DFT results

compound  space group  method  remark  net magnetic moment [μB per atom]
LuNiP  I41md  r²SCAN  -  0.0
PbThTe  I4/mmm  r2SCAN+rVV10  -  0.0
K2Sr2PbO5  C2/m  r²SCAN  -  0.0
TlSbF6  R-3  r²SCAN  -  0.0
NaReO4  I41/a  r²SCAN  -  0.0
Cs2AgYCl6  Fm-3m  PBEsol  -  0.0
LiTlO2  I41/amd  r²SCAN  -  0.0
Li3PbSn2  P4/mmm  r²SCAN  -  0.0
ScZrCuZn  P4mm  r²SCAN  -  0.3
K6ZnS4  P63mc  r2SCAN+rVV10  -  0.0
SbF3  Cmcm  HSE06+D3  -  0.0
PrZr3F15  R3m  r²SCAN  4f moments left out  0.0
CsRaSb  Pnma  r2SCAN+rVV10  -  0.0
BaAg2Ge2  I4/mmm  r²SCAN  -  0.0
Ti3Mo2Si3C  P4/mmm  r²SCAN  -  0.0
Li3Ta2VO9  P3c1  r²SCAN  -  0.0
Li2MgSiS4  I-4  r²SCAN  -  0.0
NH4(Cl2)(HCl)Cl  Cm  optB86b-vdW  -  0.0
SeO3  R-3c  r²SCAN  -  0.0
Ca2SiC2  Ibam  r²SCAN  -  0.0
Na2Sn2O3  P1  r²SCAN  -  0.0
Y2P  R-3m  r2SCAN+rVV10  -  0.0
Pd2In3  P-3m1  r²SCAN  -  0.0
LuPb2  P6222  r²SCAN  -  0.0
B1 ThAs  -  r2SCAN+rVV10  -  0.0
SrYPd4Ga2  P-6m2  PBEsol  -  0.0
W2Te3O15  C2/c  r²SCAN  -  0.0
BaPdH2  P4/mbm  r²SCAN  -  0.0
LiCdScF6  P-31c  r²SCAN  -  0.0
Ga2Se3  C2221  HSE06  -  0.0
BaY2NiO5  Immm  r2SCAN+U  -  0.0
AuPbSn  F-43m  PBEsol  -  0.0